Computed values

formula  symmetry  system  functional  median MFP of heat-carrying phonons [nm]  median phonon group velocity (heat-carrying modes) [km s⁻¹]  median τ of heat-carrying phonons [ps]
GaSiTe  R-3m  at 600 K  r2SCAN+rVV10  64  2.2  35
Mg2Ge3O8  C2/m  at 300 K  r2SCAN meta-GGA  83  4.7  15
rhombohedral F6 Mo1 V1  R-3  at 300 K  r2SCAN+U  28  3.5  8.0
tetragonal Co1 F4 Mg1  I4₁md  at 600 K  r2SCAN+U  9.2  3.2  2.5